Compound; Case; Theory; Remark; Result
reaction Mo((CH3)3CNH)N* + H* → MoN* + (CH3)3CNH2* on Mo/N-terminated β-Mo2N(001); -; optB88-vdW//rev-vdW-DF2; this method puts whole depositions too far uphill; ΔE_rxn (species adsorbed separately) 0.78 eV
amorphous WO₃ with 4.1 OH/nm² (model of the native oxide on W); "reaction [C2H3O2]* + HfCl4 → Cl* + [C2H3O2]HfCl3 at a full inhibitor layer of acetic acid (bound by AcOH + OH* → C2H3O2* + H2O; 3.4 per nm²), 1.46 nm² supercell"; ωB97M-V//r2SCAN+rVV10; "not checked against measurements; one patch of a glass that a learned potential made"; "ΔE_rxn (separated reactants → adsorbed products) -0.98 eV; ΔE, separated reactants → separated products -0.07 eV"
elementary step N₂H₄* + Br* ⟶ NH₂NH* + HBr* on Br-precovered Mo(110) at 3.6 Br per nm²; surface cell area 1.12 nm²; r2SCAN+rVV10//rev-vdW-DF2; not checked against measurements; ΔE_rxn (species adsorbed separately) 1.44 eV
Al(CH₃)₂Cl* + RhF₆* -> Al(CH₃)₂ClF* + RhF₅* on Al/Rh-terminated RhAl (110); -; RPBE//rev-vdW-DF2; this method puts whole depositions too far uphill; ΔE_rxn (species adsorbed separately) -3.70 eV
AlH(CH₃)₂F(ads) → Al(CH₃)₂F(ads) + H(ads) on RuAl(100) (Al termination, F precoverage 13.0 nm⁻²); surface cell area 1.07 nm²; r2SCAN+rVV10//rev-vdW-DF2; "this method puts whole depositions too far uphill; the surface itself rearranges; the layer rearranges into a higher form than its reference, and a lower one may exist; an adsorbed state may be short-lived"; ΔE_rxn (species adsorbed separately) -0.03 eV
β-Si₃N₄(0001) surface terminated with 6.0 OH nm⁻² and 6.0 NH nm⁻²; "reaction O-[C3H9Si]* + Hf(NMe2)4 → O-Hf(NMe2)3* + [C3H9Si]NMe2 (Hf(NMe2)4 = tetrakis(dimethylamido)hafnium) at a full inhibitor layer of (dimethylamino)trimethylsilane (bound by SiMe3(NMe2) + H* → SiC3H9* + C2H7N; 2.0 per nm²), less one molecule per cell,, 1.50 nm² supercell"; rev-vdW-DF2//r2SCAN+rVV10; "not checked against measurements; the slab has a lower form"; ΔE_rxn (separated reactants → adsorbed products) -1.01 eV
CHOH(ads) → CH(ads) + OH(ads) on ε-TaN(101̄1) (N termination); -; rev-vdW-DF2; not checked against measurements; ΔE_rxn (species adsorbed separately) -2.33 eV
*SiBr₂Cl → *SiBrCl + *Br on TaSi₂(101̄2) (Si-terminated); -; r2SCAN+rVV10//rev-vdW-DF2; not checked against measurements; ΔE_rxn (species adsorbed separately) -0.44 eV
hydroxylated monoclinic ZrO2(-111), with 4.5 bridging OH per nm²; "reaction [C4H11O3P]* + Ru(tmm)(CO)3 → [C4H11O3P]Ru(tmm)(CO)2* + CO (Ru(tmm)(CO)3 = tricarbonyl(trimethylenemethane)ruthenium) at a full inhibitor layer of butylphosphonic acid (bound by BuPO3H2 + OH* → PC4H10O3* + H2O; 4.5 per nm²), less one molecule per cell,, 1.33 nm² cell"; rev-vdW-DF2//r2SCAN+rVV10; "not checked against measurements; the reference layer relaxed to a lower form"; "ΔE_rxn (separated reactants → adsorbed products) 1.60 eV; ΔE, separated reactants → separated products 1.82 eV"
amorphous SiO₂ (OH/Si = 1/6, modeled as Si₃₆O₇₅H₆); reaction Si-OH + NH3 → Si-NH2 + H2O of one molecule with one Si-OH bond, at a representative 1.61 Å Si–O bond, with the attacked Si coordinated by 4 O, and the leaving O by 1 H and 1 Si at 119° to that bond; r2SCAN on r2SCAN+rVV10 geometries; "the same calculation in r2SCAN+rVV10 missed its lab check on reaction energies; the glass is a bond-switching model"; E_products − E_reactants (free molecule and empty glass as reactants, byproduct removed to the gas phase) 0.50 eV
H-transfer step from adsorbed CH₃ to the Ir(211) surface, CH₃* → CH₂* + H*; -; optB88-vdW//rev-vdW-DF2; not checked against measurements; ΔE_rxn (species adsorbed separately) -0.43 eV
the reaction Co(Me-amd)2* → Co(CH3NC(CH3)NCH2)(Me-amd)* + H* on Al/Co-terminated CoAl(110); Me-amd: N,N'-dimethylacetamidinate; r2SCAN+rVV10//rev-vdW-DF2; "this method puts whole depositions too far uphill; the energy of spin polarization is rev-vdW-DF2's; may be bound too weakly, as this method favours another spin; the slab's lower magnetic state isn't used"; ΔE_rxn (species adsorbed separately) -0.28 eV
clean Ru(0001); reaction CoCp(CO)2 → Co(C5H5)(CO)* + CO* (dissociative adsorption), 1.01 nm² surface cell; r2SCAN+rVV10; not checked against measurements; "reaction energy ΔE, separated reactants → product -4.11 eV; energy change from the separated reactants to the product, at the best site located -4.25 eV"
the reaction CHCCHCO* → CCCHCO* + H* on Co(0001); -; r2SCAN+rVV10//rev-vdW-DF2; "not checked against measurements; its magnetic state may differ from rev-vdW-DF2's"; ΔE_rxn (species adsorbed separately) 0.40 eV
reaction C6H6* → CHCHCHCHCHCH* on Cu(111); -; r2SCAN+rVV10//rev-vdW-DF2; not checked against measurements; ΔE_rxn (species adsorbed separately) 1.56 eV
*SiCl₃ → *SiCl₂ + *Cl on Mo₅Si₃(110) (Si-terminated); -; RPBE//rev-vdW-DF2; not checked against measurements; ΔE_rxn (species adsorbed separately) -0.80 eV
amorphous Al2O3 with 7.2 OH per nm²; "reaction Mo(NMe2)4 → Mo(NMe2)3* + NMe2* (with one of the surface's OH pulled off it and onto the Mo in the product's settled form, so that the unit has no bond to the surface; Mo(NMe2)4 = tetrakis(dimethylamido)molybdenum), 1.11 nm² cell"; r2SCAN+rVV10; "not checked against measurements; a product has no bond to the surface, and might desorb; one patch of a glass that a learned potential made; other bonds change too; the slab has a lower form"; reaction energy with the products still adsorbed and the surface annealed, referenced to the separated reactants -0.67 eV
H atom transfer from adsorbed Si₃H₈ to the Si-terminated (112) surface of tetragonal WSi₂, leaving SiH₃SiHSiH₃*; -; rev-vdW-DF2; not checked against measurements; ΔE_rxn (species adsorbed separately) -1.32 eV
mono-H-terminated Si(111), one H per top-layer Si; etch step (*Si)3SiF + HF(g) + H2O(g) → (*Si)2SiF2 + *SiH + H2O(g) (HF breaking the Si-Si back bond, with H2O as the proton's relay), 1.15 nm² surface cell; RPBE//r2SCAN+rVV10; "not checked against measurements; other bonds change too"; "E_rxn, isolated reactants to isolated products -0.03 eV; reaction energy to the adsorbed products, referenced to the separated reactants, excluding desorption -0.04 eV; product desorption energy 0.01 eV"
the reaction Al(N(CH3)2)2Br* → Al(N(CH3)2)Br* + N(CH3)2* on Al-terminated Al3Ti(110); -; r2SCAN+rVV10//rev-vdW-DF2; this method puts whole depositions too far uphill; ΔE_rxn (species adsorbed separately) 0.02 eV
amorphous SiO2 with 4.1 OH per nm²; "reaction Ru(dmbd)(CO)3 → Ru(dmbd)(CO)2* + CO (Ru(dmbd)(CO)3 = tricarbonyl(2,3-dimethylbutadiene)ruthenium) at a full inhibitor layer of trimethoxy(propyl)silane (bound by Si(nPr)(OMe)3 + H* → SiC5H13O2* + CH4O; 2.8 per nm²), less one molecule per cell,, 1.45 nm² cell"; r2SCAN+rVV10; "not checked against measurements; a spectator ligand has slipped on or left its metal; one patch of a glass that a learned potential made; the separated products may be too high; the slab has a lower form"; ΔE, separated reactants → separated products 1.93 eV
bare W(110); "reaction Mo(CO)6 → Mo(CO)6* (between the inhibitors) at a full inhibitor layer of bis(dimethylamino)dimethylsilane (bound by SiMe2(NMe2)2 → SiC4H12N* + C2H6N*; 1.3 per nm²), 1.48 nm² cell"; rev-vdW-DF2//r2SCAN+rVV10; "not checked against measurements; the inhibitors move aside, over an unknown barrier"; ΔE_rxn (separated reactants → adsorbed products) -2.64 eV
the reaction RhHCl2* → RhCl2* + H* on Rh(111); -; RPBE//rev-vdW-DF2; this method puts whole depositions too far uphill; ΔE_rxn (species adsorbed separately) -0.10 eV
clean GaN (101̄0) facet; "reaction Zn(C2H5)2(g) → ZnC2H5* + C2H5* (dissociative adsorption; ZnC2H5 goes to the N atom and C2H5 to the Ga atom) at two bonded surface atoms (bare Ga and bare N), 1.32 nm² surface cell"; ωB97M-V//r2SCAN+rVV10; not checked against measurements; reaction energy ΔE, separated reactants → product -2.79 eV
reaction Sc(Cp)* + H* → Sc* + CpH* on Sc/Si-terminated ScSi(010) (axes c < a < b); -; rev-vdW-DF2; "this method puts whole depositions too far uphill; the program warned about an electronic state"; ΔE_rxn (species adsorbed separately) 1.80 eV
amorphous HfO₂ with 6.7×10¹⁴ OH/cm²; "reaction Ru(tmm)(CO)3 → Ru(tmm)(CO)2* + CO (Ru(tmm)(CO)3 = tricarbonyl(trimethylenemethane)ruthenium) at a full inhibitor layer of acetylacetone (enol) (bound by Hacac + OH* → C5H7O2* + H2O; 3.3 per nm²), less one molecule per cell,, 1.19 nm² supercell"; optB88-vdW//r2SCAN+rVV10; "not checked against measurements; one patch of a glass that a learned potential made"; "ΔE_rxn (separated reactants → adsorbed products) 1.14 eV; ΔE, separated reactants → separated products 1.07 eV"
the reaction CH3N(CH2)CHCHN(CH2)CH3* → CH3N(CH2)CHCN(CH2)CH3* + H* on Ni-terminated δ-Ni2Si(100) (axes b < a < c); -; r2SCAN+rVV10//rev-vdW-DF2; not checked against measurements; ΔE_rxn (species adsorbed separately) 1.02 eV
amorphous Na2Si2O5; reaction Na-O + H2O → Na-OH + H-O of one molecule with one Na-O bond, lowest found in a search over such bonds; r2SCAN+rVV10; "this method missed its lab check on reaction energies; a learned potential made the glass; the search is unsure in glasses with a metal; the product is barely a minimum"; reaction energy relative to the gas-phase molecule and the pristine glass (negative = exothermic) -1.05 eV
bare tetragonal W2N(001), of the β-Mo2N type; reaction RuO4 → RuO3* + O*, 1.46 nm² supercell; r2SCAN+rVV10; "not checked against measurements; a structure isn't fully relaxed; other bonds change too; the product is barely a minimum; the slab has a lower form"; ΔE_rxn (separated reactants → adsorbed products) -10.42 eV
hydroxylated anatase TiO2(001), with 4.7 terminal OH per nm²; "reaction O-H* + O-Ti(NMe2)3* → (O)2Ti(NMe2)2* + HNMe2 (later ligand exchange; following O-H* + Ti(NMe2)4 → O-Ti(NMe2)3* + HNMe2; the grafted Ti is bonded to one O of the surface), 1.28 nm² cell"; HSE06-D3(BJ)//r2SCAN+rVV10; "not checked against measurements; may be largely strain"; "E_rxn to fully separated products -0.11 eV; ΔE_rxn (adsorbed products, before desorption) -0.32 eV; desorption energy of the gaseous product 0.22 eV"
reaction SiF* → F* + Si* on Si-terminated hexagonal MoSi2(10-11); -; RPBE//rev-vdW-DF2; not checked against measurements; ΔE_rxn (species adsorbed separately) 0.12 eV
the reaction CH3C(CH2)NC* → CH3C(CH2)N* + C* on Ni/Si-terminated NiSi(111); -; rev-vdW-DF2; "not checked against measurements; the surface itself rearranges"; ΔE_rxn (species adsorbed separately) -0.27 eV